Calculated properties

According to PBEsol (partly with r2SCAN force constants) + T-matrix and Boltzmann transport, Si on Al's site in AlSb in F-43m (charge -1, Si relaxed off the site, like an interstitial beside a vacancy, no free-carrier scattering, 1e20 defects/cm³) (remark: the same calculation in r2SCAN missed its lab check on dopants that give free carriers; the defect's scattering is probably a little low; from a small supercell, whose images affect the defect strongly) has a mean phonon-defect scattering rate τ⁻¹ at 0.5 THz from the force-constant perturbation VK alone of 0.25 ns⁻¹, a mean phonon-defect scattering rate τ⁻¹ at 1 THz from the force-constant perturbation VK alone of 17 ns⁻¹, a mean phonon-defect scattering rate τ⁻¹ at 1.5 THz from the force-constant perturbation VK alone of 90 ns⁻¹, a mean phonon-defect scattering rate τ⁻¹ at 2 THz from the force-constant perturbation VK alone of 87 ns⁻¹ and a mean phonon-defect scattering rate τ⁻¹ at 3 THz from the force-constant perturbation VK alone of 84 ns⁻¹.
According to transition-state theory on HSE06-D3(BJ)//r2SCAN+rVV10 with a CCSD(T) cluster correction, the etch step (*O)SiF3 + HCl(g) → *OH + SiClF3(g) (HCl breaking the last Si-O back bond; once the site has reacted with 2 HF) on α-cristobalite SiO2 (101) slab, NH2 coverage 4.9 nm⁻² (simulation cell of 1.63 nm²) (remark: r2SCAN+rVV10 missed its lab check on barriers; a higher saddle may lie on the way; a proton is already shared or passed in the adsorbed state; the surface is metastable, as it has a lower form) has a decadic logarithm of the barrier-crossing rate constant in s⁻¹ from the adsorbed state at 25 °C of -18.2, a decadic logarithm of the barrier-crossing rate constant in s⁻¹ from the adsorbed state at 250 °C of -4.8 and a decadic logarithm of the barrier-crossing rate constant in s⁻¹ from the adsorbed state at 600 °C of 2.4.
At the ωB97M-V/SMD//B3LYP-D4 level, the aqueous cleavage of the Al-Sb bond of Al(OH)2(H2O)-SbH2 (a cluster model of AlSb) by HCl (3 further explicit waters, etchant at 1 mol/L, its parts already together, a path on which the metal first binds the new group) (remark: this method missed its lab check; includes the metal's uptake of water; the metal may hold too few waters) shows a relative Gibbs energy of the pre-reactive complex (25 °C, separated reactants as zero) of -35.9 kJ mol⁻¹, a Gibbs free energy of TS2 (Al–Sb bond cleavage) relative to the separated reactants at 25 °C of -1.9 kJ mol⁻¹, a Gibbs energy of the second intermediate relative to the separated reactants (with the bond broken and a new group other than water on the metal, 25 °C) of -30.6 kJ/mol and a Gibbs free energy of TS3 (H transfer) relative to the separated reactants at 25 °C of -19.0 kJ mol⁻¹.
At the GGA-PBEsol level, Mo3Al in Pm-3n, #223 (Cr3Si prototype, [111] tensile loading, all other stresses zero) shows a tensile Cauchy stress σ at a strain of 1% of 2.85 GPa, a tensile Cauchy stress σ at a strain of 2.5% of 6.91 GPa, a tensile Cauchy stress σ at a strain of 5% of 13.2 GPa, a tensile Cauchy stress σ at a strain of 7.5% of 18.6 GPa, a tensile Cauchy stress σ at a strain of 10% of 23.3 GPa and a tensile Cauchy stress σ at a strain of 12.5% of 27.2 GPa.
At the HISS level, an interfacial Al dangling bond backed by three N, with H added, in Si3N4 on the polar faces of Al0.25Ga0.75N (within Al0.25Ga0.75N at 0.7 Å from interface 1, formed by Si3N4 and the metal-polar (0001) surface of Al0.25Ga0.75N) (remark: one site in one model; a lower structure may be missing; a form with H as a separate proton is probably lower; not checked against measurements) shows an E_bind of H (isolated-atom reference, positive = stable against loss of the atom), same charge 0 with and without the atom of 3.73 eV and a binding energy relative to an isolated H atom (positive if bound) with the Fermi level at the valence band maximum of Al0.25Ga0.75N of 0.04 eV.
At the G0W0@ωB97X-D3(BJ)//ωB97X-D3(BJ) level, gaseous H2CN (name: methaniminyl radical) (remark: not checked against measurements) shows a binding energy of occupied level 1, counted from the highest, with levels of like energy grouped of 10.8 eV, a binding energy of occupied level 2, counted from the highest, with levels of like energy grouped of 12.8 eV, a binding energy of occupied level 3, counted from the highest, with levels of like energy grouped of 13.2 eV, a binding energy of occupied level 4, counted from the highest, with levels of like energy grouped of 13.4 eV, a binding energy of occupied level 5, counted from the highest, with levels of like energy grouped of 14.3 eV and a binding energy of occupied level 6, counted from the highest, with levels of like energy grouped of 16.5 eV.
At the HSE level, O on N's site beside O on N's site in free-standing monolayer h-BN (remark: the conduction band edge is a weakly bound state; a charge is only barely stable; such values missed their lab check) shows a (-/0) CTL below the CBM of 0.14 eV.
According to r2SCAN+rVV10//rev-vdW-DF2, Ir(C2H4)2(acac) adsorbed on the (111) facet of iridium precovered with 6.2 CH3 per square nanometre (1.61 nm² cell, acac: acetylacetonate) (remark: the same calculation in rev-vdW-DF2 missed its lab check on clean surfaces) has an adsorption energy E_ads (negative = bound) of -0.86 eV.
According to rev-vdW-DF2, the reaction Ru(C6H6)(chd)* → Ru(C6H6)* + chd* on Al-terminated RuAl(100) precovered with 4.3 C2H5 per nm² (1.61 nm² cell, chd: 1,3-cyclohexadiene) (remark: this method missed its lab check on clean surfaces' barriers; only an estimate, as no saddle converged) has an activation energy from the adsorbed reactant of 5.25 eV and a transition-state energy relative to the gas-phase reactant of 4.73 eV.
According to DFT-LDA, Be-Sn co-doped wurtzite AlN with 25% Be and 25% Sn on the cation sites (stress-free, single Al24Be12Sn12N48 special quasirandom structure, collective polarization reversal through the hexagonal-BN-like intermediate) (remark: the same calculation in r2SCAN+rVV10 missed its lab check; real films switch at far lower fields) has an intrinsic coercive field from the maximum slope of the switching path, forward of 25.9 MV/cm and an intrinsic coercive field for backward switching, from the steepest slope of the energy path of 25.0 MV/cm.
According to HSE, a Ge atom (bonded to 1 H at 1.66 Å and 4 Ge at 2.43 to 2.78 Å; bonded to the added H; 6.8 Å into the Ge from the interface) at interstitial H (charge -1; 7.8 Å into the Ge from the interface) in a stack of GeO2-covered Ge(001) (remark: one small model of the interface) has a Ge IAO charge (ground state) of 0.06 e.
According to r2SCAN+rVV10 in VASP, SiMe3Cl adsorbed on AlN(10-10), with one NH2 on each top Al and one H on each top N (coverage 1.08 × 10¹⁴ cm⁻², molecular state) (remark: not checked against measurements) has an adsorption energy (negative if bound) of -0.44 eV.
According to RPBE on r2SCAN geometries, Zn at the Al position in Ta2AlC in P63/mmc, #194 (remark: not checked against measurements) has a Zn impurity formation energy, referenced to bulk Zn and bulk Al of 0.46 eV.
According to transition-state theory on HSE06-D3(BJ)//r2SCAN+rVV10, the reaction PH2* → PH* + H* (decomposition of an adsorbed fragment; the group's H moves to a surface C atom that is bonded to its site) at two bonded surface atoms (C-PH2 and bare C) on otherwise H-terminated diamond(110) (in-plane supercell area of 1.07 nm²) (remark: r2SCAN+rVV10 missed its lab check on barriers) has a decimal log of the per-second rate constant for surmounting the reaction barrier at 700 °C of 9.4, a decimal log of the per-second rate constant for surmounting the reaction barrier at 900 °C of 10.0 and a decimal log of the per-second rate constant for surmounting the reaction barrier at 1100 °C of 10.5.
According to r2SCAN molecular dynamics, the recoil ejection of Cu from the surface of (111)-oriented copper with 6.1 × 10¹⁴ fluorine atoms/cm² added to its bare surface (out-of-plane outward kick to Cu, recoil energy 5.739 eV, surface bonds 9 Cu-Cu and 1 Cu-F, 1.44 Å below the highest atom, 0.66 nm² cell, T 0 K, one MD run) (remark: may be off, as the trajectory didn't conserve energy well) has a normal kinetic energy of the Cu atom at 14.01 fs of 5.06 eV, a normal kinetic energy of the Cu atom at 25.89 fs of 4.13 eV, a normal kinetic energy of the Cu atom at 41.42 fs of 3.46 eV, a normal kinetic energy of the Cu atom at 58.59 fs of 2.74 eV, a normal kinetic energy of the Cu atom at 74.61 fs of 2.15 eV and a normal kinetic energy of the Cu atom at 97.49 fs of 1.52 eV.
According to G0W0 from r2SCAN + r2SCAN relaxation energies, Cd at the Ge position in α-quartz GeO2 in P3121, #152 (remark: not converged with the cell's size; an unsure finite-size correction; the carriers may be the host's own; a charge may not be stable; the host's gap may be too narrow; the carriers probably lie mostly on the host's atoms; not checked against measurements) has a (3+/4+) CTL above the VBM of 1.38 eV.